{"formula": "clean Mo(110)", "case": "surface Mo atom (bonded to 10 Mo, and to N of the adsorbate; 0.1 Å above the adsorbate-free surface's top heavy atom) beside intact adsorbed SiMe3(NMe2), adsorbed at a surface density of 0.89 × 10¹⁴ per cm²", "xc": "RPBE ΔSCF on r2SCAN+rVV10 geometries", "remark": "its lab check passed, but had no case like this; at best metastable, as a reacted form is lower", "core-level Mo 3d5/2 binding energy (from the Fermi level, calibrated to one measured line) [eV]": 227.78, "core-level Mo 3d5/2 binding-energy shift (relative to the substrate's own line) [eV]": -0.12}